DFT results

| compound | case | method | remark | Marcus capture barrier (electron capture at charge +1) [eV] | classical capture barrier from the configuration-coordinate curves (hole capture at charge 0) [eV] |
|---|---|---|---|---|---|
| diamond cubic Si | Be in an interstitial position, N↑ − N↓ equivalent to 1 μB at q = +1 and 0 μB at q = 0, higher-lying local minimum at q = 0 | DFT (r2SCAN) | such barriers missed their lab check, and real ones can be far lower | 0.05 | 1.15 |